Calculated properties

pyrite-type MgTe2 [Pa-3] (temperature: 300, mass of: Mg, mass: 101.0) was studied in Boltzmann equation in r2SCAN, with Mg's mass set to 101, where its wave-like tunneling fraction of the lattice thermal conductivity at 300 K from the Boltzmann transport equation in r2SCAN with the mass of one element altered equals 6.00 %, its four-phonon scattering fraction for heat-carrying modes at 300 K from the Boltzmann transport equation with r2SCAN and an altered atomic mass for one element equals 9.0 %, its phonon mean free path at 50% cumulative lattice thermal conductivity at 300 K (BTE, r2SCAN, one element's mass changed) equals 25.6 nm, its κ_ph,a (300 K, r2SCAN BTE, modified mass for one atomic species) equals 2.17 W/mK, its phonon thermal conductivity along the b axis at T = 300 K from r²SCAN Boltzmann transport calculations with the mass of one atomic species modified equals 2.17 W/mK and its phonon thermal conductivity in the c direction at 300 K from the BTE with r2SCAN force constants and one element assigned a different mass equals 2.17 W/mK.
wurtzite-derived magnesium germanium nitride was studied in strained cells' stresses (r2SCAN), where its longitudinal modulus used as AMSET input equals 285 GPa.
AlS6Y3 [Cmc2_1, #36] was studied in phonons at Γ and the response to a field (r2SCAN+rVV10), where its static relative permittivity supplied to AMSET equals 12.1 and its effective polar phonon energy equals 40 meV.
Na3Cd5 [I-4m2] was studied in r2SCAN+rVV10, where its density equals 5.87 g/cm3, its signed distance to the hull of all other phases (positive above) equals 53 meV/atom, its atomisation energy per atom equals 1.31 eV per atom and its Fermi-level density of states equals 0.24 per eV per atom.
GeO8Ti3 [Immm, #71] was studied in r2SCAN+rVV10, where its elastic shear modulus equals 124 GPa and its modulus of elasticity in tension equals 318 GPa.
an AgGa6Na(101) slab [P4/mmm, #123] was studied in r2SCAN, where its γ_surf equals 0.69 J m⁻².
Cr2O11Ta2 [R-3m, #166] (gap: G0W0, wavelength: 193, thickness: 500) was studied in r2SCAN, where its theoretical Kane energy parameter of the lowest vertical band-to-band transition equals 0.04 eV.
Within r2SCAN, Cu3S3Tb [R-3, #148] is found to have a static dielectric constant of 15.5.
ordered In0.125Ga0.875As [F-43m, #216] was studied in r2SCAN (remark: without LO-TO splitting), where its highest-frequency Γ mode without LO–TO splitting equals 259 1/cm.
Within ensemble Monte Carlo (on r2SCAN's valleys corrected by HSE06, with an input set by hand), AgGaMg2S4 [I-42m, #121] (bands: hse06, direction: fastest, kelvin: 300, field: 100, length: 50, mass: 0.26) (remark: with an input chosen by hand) is found to have a maximum of the electron velocity–field curve of 1.63 10⁷ cm/s, an applied field needed to bring electrons to 90% of their highest drift velocity of 96 kV/cm, a field strength at which the electron drift velocity v_d peaks of 130 kV/cm, a relative decrease in electron velocity between the peak-velocity field and twice that field of 32 %, an electron drift velocity under an applied field of 100 kV/cm of 1.50 10⁷ cm/s and an electron ⟨E⟩ at 100 kV/cm of 0.150 eV.
Within r2SCAN, Cd3GaO4 [I-42m, #121] is found to have a density of 6.47 g/cm3, a signed distance to the hull of all other phases (positive above) of 62 meV/atom, an atomisation energy per atom of 3.53 eV per atom and a Fermi-level density of states of 0.11 per eV per atom.
AlRh4Sc3 [P4/mmm, #123] was studied in r2SCAN, where its incompressibility equals 164 GPa.
Within r2SCAN+rVV10, with independent particles, Ba3Ge2N2 [P2_1/m, #11] is found to have a film k at 365 nm of 1.38 and a refractive index n of the film at 365 nm of 2.57.
BaCu8P4 [I4/m, #87] was studied in r2SCAN, where its elastic shear modulus equals 41 GPa and its modulus of elasticity in tension equals 109 GPa.
cadmium orthostannate [Pbam, #55] was studied in r2SCAN, where its r2SCAN-BTE phonon thermal conductivity at 300 K, maximised over all directions equals 9.54 W/mK.
Fe11MoTb [Imm2, #44] was studied in r2SCAN, where its incompressibility equals 145 GPa.